Task: estimate the r²SCAN on HSE06 geometries result for a C_O center in bixbyite indium sesquioxide (Ia3̄) (charge +3, spin 1/2, about C1 symmetry, nucleus: In with 6 O at 2.13 to 2.20 Å, 6.4 Å from the atom with the most spin) (remark: this charge is never the stable one; the isotropic part lacks core polarization).
Answer: A_iso(¹¹⁵In) 78.7 MHz and anisotropic ¹¹⁵In hyperfine interaction constant b (A∥ = a + 2b) 1.91 MHz